crystal, symmetry, case, method, cleavage energy [J/m2]
SnSSe, "Cm, no. 8", "two-dimensional crystal, 1 ML", r2SCAN+D3(BJ), 0.29